DFT results

[r2SCAN] KCaClBr2 in Cmcm: static dielectric constant = 6.1
[r2SCAN] BeHF in I212121, under biaxial strain of -1% in the (100) plane: static dielectric constant = 3.6
[PBEsol] NaBa2AgBr6 in R3: static dielectric constant = 7.6
[PBEsol] Sr2Ca2SbBiO in I4mm, +2% uniaxial strain along [001], other dimensions held (remark: doubtful): static dielectric constant = 23.3